According to HSE, Cr2NiB2 (space group P4/mbm) has a theoretical E_g of 0.00 eV.
At the HSE level, ZnMoO4·H2O (space group C2/c) shows a theoretical E_g of 4.88 eV.
At the GW (G₀W₀@r2SCAN) level, SrPt4P6 (space group C2/c) shows a theoretical E_g of 0.73 eV.
According to HSE, Pb2MgO2Cl2 (space group C2/m) has a theoretical E_g of 3.65 eV.
According to HSE, Ag3TeF7 (space group Cmc21) has a theoretical E_g of 3.90 eV.
According to HSE, Ba8Pd4Sc3O18 (space group Pm-3m) has a theoretical E_g of 0.00 eV.
According to r²SCAN, Y2Cu2Sb (space group P4/mbm) has a theoretical E_g of 0.00 eV.
At the HSE level, Nd2(SO4)3 (space group C2/c) (remark: 4f levels left out) shows a theoretical E_g of 7.31 eV.
At the HSE level, TlCe2Se6 (space group Immm) shows a theoretical E_g of 0.00 eV.
At the HSE level, CaLa7Mn8O24 (space group Pm-3m) shows a theoretical E_g of 0.00 eV.
According to HSE, RbGaI2 (space group R-3m) has a theoretical E_g of 3.40 eV.
According to HSE, FeSbSe (space group P21/c) has a theoretical E_g of 1.17 eV.
At the r2SCAN+U level, MnOF (space group P41212) shows a theoretical E_g of 0.60 eV.
At the r²SCAN level, La2Ni3RhP4 (space group P-4m2) shows a theoretical E_g of 0.00 eV.
At the HSE level, YMo16O44 (space group P1) shows a theoretical E_g of 0.89 eV.
At the HSE level, Na3Mg2SbO6 (space group C2/m) shows a theoretical E_g of 5.14 eV.
According to HSE, Li6TcO6 (space group P-1) has a theoretical E_g of 1.34 eV.
According to HSE, LaPd3Se4 (space group Pm-3n) has a theoretical E_g of 0.00 eV.
At the r²SCAN level, ordered CaMg1.5Zn0.5 (space group R-3m) shows a theoretical E_g of 0.00 eV.
At the HSE level, ScOF (scandium oxyfluoride) (space group Pnma) shows a theoretical E_g of 6.92 eV.
At the HSE level, Bi2Ti2O7 (bismuth pyrotitanate) (space group C2/m) shows a theoretical E_g of 3.86 eV. In the lab, Bi2Ti2O7 (Fd-3m) shows a band gap of 3.0 eV.
At the r²SCAN level, CrFe3Pd12 (space group P4/mmm) shows a theoretical E_g of 0.00 eV.
According to HSE, KPu4S8 (space group C2/m) has a theoretical E_g of 0.23 eV.
At the r²SCAN level, K2Te4O9 (space group P21/c) shows a theoretical E_g of 3.42 eV.